We ran HSE06+D3 on HSbTe2 (C2/m) and found that its theoretical VBM–CBM gap is 0.65 eV.
When SnTi3Se6Te2 (P3m1) (external pressure of 4.5 GPa) is calculated with HSE06, the theoretical VBM–CBM gap is 0.00 eV.
We ran B3PW91 on Hf4TiSSe9 (Cm) and found that its theoretical VBM–CBM gap is 1.18 eV.
When CaSnBi2O8 (Cmmm) is calculated with HSE06, the theoretical VBM–CBM gap is 0.93 eV.
When Li2TaBiO6 (R3) is calculated with DD-RSH-CAM, the theoretical VBM–CBM gap is 3.76 eV.
When Co2B (I4/mcm) (external pressure of 5 GPa) is calculated with HSE12s (remark: doubtful: the cell isn't fully relaxed), the theoretical VBM–CBM gap is 0.00 eV. In experiments on Co2B (I4/mcm) at ambient pressure, the band gap is 0 eV (a metal, no gap).
When FeCuSn (Cmcm) is calculated with HSEsol, the theoretical VBM–CBM gap is 0.00 eV.
When FeSbO4 (I41md) (spins ferromagnetic) is calculated with SCAN, the theoretical VBM–CBM gap is 0.21 eV.
We ran OFR2 on Pb4HgSe5 (I4/mmm) and found that its theoretical VBM–CBM gap is 0.00 eV.
We ran r²SCAN+rVV10 on Cr2SnC (R3m) and found that its theoretical VBM–CBM gap is 0.00 eV.
When CdSn4Se5 (I4/m) (external pressure of 3 GPa) is calculated with r2SCAN, the theoretical VBM–CBM gap is 0.00 eV.
When Te2Se (R3m) is calculated with EV93, the theoretical VBM–CBM gap is 0.65 eV.